Simulation summary

## freestanding (010)-oriented Hf$_{0.5}$Zr$_{0.5}$O$_{2}$ thin film 6 cation layers thick, cut from the ferroelectric orthorhombic Pca2_1 phase, peroxide-forming O adatoms at a coverage of 1 per 27 Å² on each side, polar axis along [001], Hf and Zr on alternating planes
r2SCAN+rVV10 results
remark: not checked against measurements
surface stress along the cell's 5.06 Å edge (positive if tensile): 3.58 N/m
surface stress perpendicular to the cell's 5.06 Å edge (positive if tensile): 3.90 N/m
magnitude of the shear surface stress along the cell's 5.06 Å edge: 0.05 N/m

## a free-standing (001) film of 6 cation layers cut from polar orthorhombic (Pca21) ZrO2, polar axis c, with 1 × (O replaced by N on the positive face and O replaced by F on the negative face) per 27 Å² cell
r2SCAN+rVV10 results
remark: not checked against measurements
surface stress along the cell's 5.06 Å edge (positive if tensile): -0.31 N/m
surface stress perpendicular to the cell's 5.06 Å edge (positive if tensile): -1.15 N/m
magnitude of the shear surface stress along the cell's 5.06 Å edge: 0.40 N/m